Computed values

TASK predicts that Rb2CaZn2Se4 (space group C2/m) (remark: doubtful) has a direction-averaged hole mass mh (harmonic mean) of 0.967 m_0. r2SCAN meta-GGA gives Pb6Sn2TeS3Se4 (space group Cm) (remark: doubtful) a direction-averaged hole mass mh (harmonic mean) of 0.165 m_0. HSE06 hybrid DFT predicts that CuCd2GaTeS3 (space group Cm) has a direction-averaged hole mass mh (harmonic mean) of 0.418 m_0 and a ΔH_mix relative to CuCd2GaTe4 (I-42m) and CuCd2GaS4 (I-42m) of 29.55 meV atom⁻¹. GGA-PBEsol predicts that InAlTe3 (space group P21/c) has a direction-averaged hole mass mh (harmonic mean) of 0.590 m_0, a G_VRH of 9.85 GPa, an E_VRH of 25.78 GPa, a VRH Poisson's ratio of 0.309 and a polycrystalline longitudinal elastic wave velocity vl of 2.609 km s⁻¹.